First-principles data

| compound | symmetry | case | theory | remark | result | expt. |
|---|---|---|---|---|---|---|
| AgTaS3 | Pnma, orthorhombic | - | DFT-r2SCAN | - | enthalpy of formation -0.8 eV/atom | - |
| LiAgSn2F10·2H2O | P1 | (1-10) surface | DFT-r2SCAN | - | surface energy γ 0.2 J/m^2 | - |
| inverse spinel NiFe2O4 | P4122, tetragonal | - | r2SCANh | - | computed minimum vertical gap between the valence and conduction bands 2.94 eV; ρ_calc 5.43 g/cm3; formation energy ΔE_cp relative to the most competing phases -39 meV atom⁻¹ | NiFe2O4 (spinel, Fd-3m): density = 5.38 g/cm³ (298 K) |
| Mg2Sc2Te5 | P-1 | - | r2SCAN+rVV10 | - | net magnetic moment μ 0.0 Bohr magnetons per atom | - |
| Cu2Ni5O8 | P4/mnc, tetragonal | - | r2SCAN+U | - | enthalpy of formation -1.0 eV/atom | - |
| MoBO3 | R-3c, rhombohedral | - | DFT-HSE06 | - | enthalpy of formation -2.1 eV/atom | - |
| Mn2Ni3Si3 | Cmcm, orthorhombic | - | DFT-r2SCAN | - | ρ_calc 6.60 g/cm3; formation energy ΔE_cp relative to the most competing phases 86 meV atom⁻¹; cohesive energy 4.73 eV/atom; electronic density of states at the Fermi level N(E_F) 0.43 per eV per atom | - |
| GaZrTaN4 | Pnma | no spin | DFT-r2SCAN | - | cell volume per atom 12 Å3/atom | - |
| Ti2TaN2 | Cmce | - | DFT-r2SCAN | - | net magnetic moment μ 0.0 Bohr magnetons per atom | - |
| Mg2OF2 | R-3m | - | derived from diffusion Monte Carlo on cohesion (with LDA's fixed nodes) and from the RPA on formation and cohesion (on r2SCAN's orbitals) | - | cohesive-energy deficit in the random-phase approximation (RPA) 0.18 eV/atom | - |
| Mn2ZnAl | Fm-3m, cubic | - | DFT-r2SCAN | - | ρ_calc 5.96 g/cm3; cohesive energy 3.05 eV/atom; electronic density of states at the Fermi level N(E_F) 0.501 per eV per atom | - |
| V3BC2 | Cmcm, orthorhombic | - | the RPA on formation and cohesion (on r2SCAN's orbitals) | - | ΔE_f^RPA -0.61 eV/atom | - |
| W2Mo2Mn3 | P6/mmm, hexagonal | - | DFT-r2SCAN | - | cell volume per atom 14 Å3/atom | - |
| CuTiS2 | P-3, trigonal | - | r2SCAN+rVV10 | - | ρ_calc 4.40 g/cm3; formation energy ΔE_cp relative to the most competing phases 67 meV atom⁻¹; cohesive energy 4.94 eV/atom; electronic density of states at the Fermi level N(E_F) 0.36 per eV per atom | - |
| BaZn2P2 | I4/mmm, tetragonal | - | QSGW with the vertex | - | QP energy gap at the vertex-corrected QSGW level 0.66 eV; E_g^dir (QSGW + vertex) 1.05 eV | - |
| VPdGe | Pnma | - | DFT-r2SCAN | - | formation energy ΔE_cp relative to the most competing phases 47 meV atom⁻¹; electronic density of states at the Fermi level N(E_F) 0.17 per eV per atom | - |
| MnGeSbO6 | Pmn21, orthorhombic | - | r2SCAN+U | - | bulk modulus K 171 GPa | - |
| Lu2Fe9Ga | P-6m2 | (20-21) surface | DFT-r2SCAN | - | surface energy γ 2.0 J/m^2 | - |
| Ti3CrCo4Si4 | P-62m, hexagonal | - | PBEsol+DMFT at 600 K with a fixed double counting, paramagnetic | - | PM-state E_gap (DMFT) 0.0 eV; equal-time local moment from DMFT 2.96 Bohr magnetons; long-lived local magnetic moment (DMFT) 2.42 Bohr magnetons | - |
| Be6SiP2S | P-4m2, tetragonal | - | r2SCAN+rVV10 | - | computed band gap E_g 0.6 eV | - |
| Ca2Sc2O5 | P-1, triclinic | - | DFT-r2SCAN | - | net magnetic moment μ 0.0 Bohr magnetons per atom | - |
| CoNiIr3In2 | P1, triclinic | - | DFT-r2SCAN | the magnetic order is undecided | net magnetic moment μ 0.4 Bohr magnetons per atom | - |
| CrCoIrPdPtZn3 | P4/nmm, tetragonal | - | DFT-r2SCAN | - | largest local moment 2.36 Bohr magnetons; saturation magnetic polarisation J_s 0.00 T; absolute value of the spin polarization at E_F 0.00 %; energy advantage of parallel spin alignment over the best alternative arrangement -31 meV per magnetic atom | - |
| KSiNH4F14 | P1, triclinic | - | derived from DFT (r2SCAN) | - | band gap of the r2SCAN starting point for G0W0 4.71 eV | - |